DFT results

| crystal | space group | system | functional | remark | result |
|---|---|---|---|---|---|
| Re2MoO9 | Cmmm | - | LDA | doubtful | DOS within ~0.4 eV of E_F 0.288 states/eV per atom |
| AlTa2IrCo8 | Cm | - | PBE | - | DOS within ~0.4 eV of E_F 1.150 states/eV per atom; spin polarisation of the electronic states near the Fermi level -51.05 %; maximum atom-resolved spin moment 1.213 μB |
| Nb4TaZrN6 | No. 156 | at 20 GPa | PW91 | - | DOS within ~0.4 eV of E_F 0.415 states/eV per atom |
| AlGaBiInSb4 | No. 39 | - | r2SCAN | - | DOS within ~0.4 eV of E_F 0.197 states/eV per atom; ΔE relative to the I-4 configuration -0.576 meV atom⁻¹ |
| W3NbS8 | No. 187 | +1% uniaxial strain along [0001] | RPBE | - | DOS within ~0.4 eV of E_F 0.188 states/eV per atom |
| KLiMn3S6 | C2 | at 12 GPa | AM05 | - | DOS within ~0.4 eV of E_F 0.522 states/eV per atom; spin polarisation of the electronic states near the Fermi level 5.15 %; maximum atom-resolved spin moment 1.389 μB |
| NbTi3O8 | No. 71 | on the lattice of Ti3VO8 | r2SCAN | doubtful | DOS within ~0.4 eV of E_F 0.340 states/eV per atom |
| Au3Ag4In5 | P3m1 | +0.5% biaxial strain in the (0001) plane | PBE+D3(BJ) | - | DOS within ~0.4 eV of E_F 0.345 states/eV per atom; strain energy E_s 0.374 meV atom⁻¹; half-trace of the in-plane stress tensor (compression negative) 0.430 GPa |
| RuHfSr3O7 | No. 107 | +1.6% biaxial strain in the (001) plane | PBE | doubtful | DOS within ~0.4 eV of E_F 0.244 states/eV per atom; strain energy E_s 5.655 meV atom⁻¹ |
| Ge5S4Se6 | P-3m1 | +1.2% biaxial strain in the (0001) plane | rev-vdW-DF2 | - | DOS within ~0.4 eV of E_F 0.263 states/eV per atom; strain energy E_s 2.670 meV atom⁻¹; half-trace of the in-plane stress tensor (compression negative) 1.677 GPa |
| VMo2WS8 | No. 25 | +3% biaxial strain in the (001) plane | GFN1-xTB (tight binding) | - | DOS within ~0.4 eV of E_F 0.475 states/eV per atom; strain energy E_s 10.79 meV atom⁻¹; half-trace of the in-plane stress tensor (compression negative) 3.024 GPa |
| NbV4C3 | P63/mmc | at 5 GPa | LDA | - | DOS within ~0.4 eV of E_F 0.615 states/eV per atom |
| Zn3Ca2Ba2HgO8 | No. 123 | -0.8% uniaxial strain along [100] | PBE | - | DOS within ~0.4 eV of E_F 0.128 states/eV per atom |
| Pt2VSi3 | No. 26 | -2.4% biaxial strain in the (001) plane | r2SCAN | - | DOS within ~0.4 eV of E_F 0.305 states/eV per atom; strain energy E_s 20.61 meV atom⁻¹; half-trace of the in-plane stress tensor (compression negative) -9.938 GPa |
| Zn12MoW | No. 166 | - | PBEsol | doubtful | DOS within ~0.4 eV of E_F 0.376 states/eV per atom |
| BaMg14Ga | Amm2 | +1% biaxial strain in the (010) plane | LDA | - | DOS within ~0.4 eV of E_F 0.482 states/eV per atom; strain energy E_s 0.900 meV atom⁻¹; half-trace of the in-plane stress tensor (compression negative) 0.504 GPa |